Calculated properties

* Si–Si cleavage step in silicon wet etching by aqueous HF with H3O⁺ (cluster model SiH(SiH3)(OH)-SiH3), reactants plus 3 explicit H2O, preformed etchant complex conc. 1 M, associative mechanism: DLPNO-CCSD(T)/CBS//B3LYP-D4 plus ωB97M-V/SMD solvation (remark: this method missed its lab check; the change with temperature is unreliable) base-10 logarithm of the per-bond Eyring rate in s⁻¹ at 80 °C and a pre-associated etchant concentration of 1 mol L⁻¹ -6.8
* Ru migration along the Ti-terminated Rh(111)/TiN(111) coincidence interface, 16:13 surface unit cells, twist angle 13.9°, in-plane strain in TiN of -0.4% and -0.4%: PBEsol (remark: the same calculation in r2SCAN missed its lab check; an idealized interface; metastable, as the host can rebuild around the defect; not relaxed in its magnetic state) segregation energy relative to the most stable site in bulk Rh (negative = favourable) 0.07 eV
* monoclinic zirconium(IV) oxide, C_O defect, O site in a shell of 3 Zr, mean radius 2.09 Å, charge states +5 and +4 with net moments of 1 μB and 0 μB respectively, the +5 state being metastable: HISS (remark: it has rearranged away from the named sites; one charge is never the lowest (negative U)) mass-weighted atomic displacement between the relaxed +5 and +4 charge states 4.47 amu^½ Å, maximum displacement of any atom between the q = +5 and q = +4 geometries 0.63 Å
* amorphous In-Ga-Zn oxide (In:Ga:Zn = 3:1:1), O atom (bonded to 1 In, 2 Ga and 1 Zn; to 1 In, 1 Ga and 1 Zn without the defect; 3.71 Å from the defect) at interstitial H (charge -1; as a hydroxyl; nearest metals Ga at 2.4 Å, In at 2.5 Å, In at 2.6 Å, Ga at 2.9 Å and In at 3.1 Å): r²SCAN (remark: such values missed their lab check; a learned potential made the glass; it may ionize in a larger cell; metals trap two of the electrons, and in HSE06 such forms are almost never as stable as charge +1; includes a lasting rearrangement of the glass) ¹⁷O C_Q 2.76 MHz, EFG asymmetry parameter η 0.36
* the reaction CH2CH* → CH2* + CH* on Ir(100): r2SCAN+rVV10//rev-vdW-DF2 (remark: the same calculation in rev-vdW-DF2 missed its lab check) activation energy from the adsorbed reactant 0.84 eV
* OH-terminated α-Al2O3(0001) with 15.3 bridging OH nm⁻², those unreacted O-H bonds that were held in place (14 per cell) around the step O-H* + MoF6 → O-MoF5* + HF, cell area 1.4 nm²: finite-field PBEsol (remark: not checked against measurements; each bond is taken as a local mode) pre-reaction IR intensity summed over their stretching modes, with the field perpendicular to the surface 72 km/mol
* aqueous conversion of [Pb(C4H5O6)(H2O)4]⁺ (roughly square pyramidal, singlet, ligand bound by 1 carboxyl O, protonated at alcohol O ×2 and carboxyl O) to [Pb(C4H5O6)(H2O)3]⁺ (seesaw, singlet, ligand bound by 1 carboxyl O, protonated at alcohol O ×2 and carboxyl O), balanced by liquid water; ligand, in any protonation state: L-tartrate: LC-ωPBE-D3(BJ)/SMD//B3LYP-D4 with no outer waters (remark: not checked against measurements) standard Gibbs energy change (ΔG°, 25 °C) -1.4 kJ/mol
* indium zinc oxide (amorphous, 2 In per 1 Zn), Zn atom (bonded to 5 O; to 4 O without the defect; 2.69 Å from the defect) at interstitial H (charge -1; as a hydroxyl; nearest metals Zn at 2.4 Å, Zn at 2.7 Å, Zn at 2.7 Å, In at 2.8 Å and In at 2.9 Å): LAK on r2SCAN geometries (remark: such values missed their lab check; a learned potential made the glass; it may ionize in a larger cell; metals trap two of the electrons, and in HSE06 such forms are almost never as stable as charge +1; includes a lasting rearrangement of the glass) ⁶⁷Zn NQCC (C_Q) 9.3 MHz
* BAs (F-43m), P on B's site at the B core of the 30° Shockley partial, Burgers vector 1/6⟨112⟩, line along ⟨110⟩, glide plane (111), core structure: glide set, with its core atoms paired along the line, one defect per 13.5 Å of line: HSE06 on r2SCAN geometries (remark: the same calculation in r2SCAN missed its lab check in Si) E_b to the dislocation (q = 0, E_b > 0 attractive) 1.81 eV
* zinc-blende carborundum, Ni_Si defect, 3C polytype, charge 0, spin 1, about Cs symmetry, nucleus: C with 4 Si at 1.88 to 1.89 Å, 4.76 Å from the atom with the most spin, mean of 4 alike: r2SCAN on HSE06 geometries (remark: in a test radical the isotropic part was over 25% off the all-electron value) isotropic HFCC for ¹³C 6.82 MHz, ¹³C anisotropic hyperfine parameter b (A∥ = a + 2b) 1.40 MHz
* hydroxylated monoclinic HfO2(-111), with 2.3 terminal OH and 2.3 bridging OH per nm², then modified (OH replaced by Br: 3.1 per nm²), recoil ejection of Br from the surface, kick along the outward normal to the Br atom, which has 2 Br-Hf bonds to the surface and lies 0.29 Å below the highest atom, 1.31 nm² cell at 0 K: r²SCAN (remark: not checked against measurements) neutral Br removal energy at frozen geometry 5.12 eV
* wurtzite gallium mononitride (#186), Li_Ga–O_N complex, total spin moment of 2 μB in the +1 charge state and 1 μB in the 0 charge state: DD-r2SCAN mass-weighted atomic displacement between the relaxed +1 and 0 charge states 1.89 amu^½ Å, maximum displacement of any atom between the q = +1 and q = 0 geometries 0.23 Å
* thermal ALD of Ni2Al3 on Al-terminated Ni2Al3(10-11) from Ni(dmap)2, then Al(CH3CH(CH2)CH3)3, doses: 10 Pa for 2 s then 100 Pa for 10 s, with 5 s purges, dmap: 1-dimethylamino-2-propoxide: a mean-field microkinetic model on rev-vdW-DF2 (worse than guessing on published processes) (remark: this model missed its lab check; growth from the precursor alone may be false; the precursor already loosens a ligand as it lands; the model has no sink for the precursor's carbon, so any that stays limits growth; saturation is unsure, as dense layers rebuild the surface; growth, with solid C favoured; the co-reactant alone keeps depositing its own metal; not yet steady) net Al deposition per ALD cycle at 300 °C 3.6 atoms/nm², net Ni deposition per ALD cycle at 300 °C 3.2 atoms/nm²
* second transition state in the aqueous cleavage of the Si-C bond of SiF3-CH2CH2SiH3 (a cluster model of SiC or SiCO) by acid hydrolysis with H3O⁺, 3 further explicit waters, etchant at 1 mol/L, associative path; at this point: Si-O forms, Si-C breaks and 2 H transfers: B3LYP-D4/C-PCM interatomic distance r(Si-C) for the bond to the departing group 2.043 Å, modulus of the imaginary frequency ω_i 1223 1/cm, Si-O distance (forming bond) 3.032 Å, attack angle relative to the bond to the leaving group 59 °
* the aqueous cleavage of the Si-N bond of SiF3-NHCH3 (a cluster model of SiCN) by acid hydrolysis with H3O⁺, 3 further explicit waters, etchant at 1 mol/L, associative path: ωB97M-V/C-PCM//B3LYP-D4 (remark: this method missed its lab check; the change with temperature is unreliable; probably too high, as the hydronium must stay beside the bond; ωB97M-V's Si-N barriers are far below those from measured etch rates) log10(k_Eyring/s⁻¹) per bond at 80 °C with 1 mol/L etchant 2.9, log10(k_Eyring/s⁻¹) per bond at 160 °C with 1 mol/L etchant 4.6
* Ru(dmbd) adsorbed on Al/Ru-terminated RuAl(110), dmbd: 2,3-dimethylbutadiene: rev-vdW-DF2 (remark: this method missed its lab check) reaction energy of formation from solid ruthenium, gaseous CH4 and gaseous H2 4.90 eV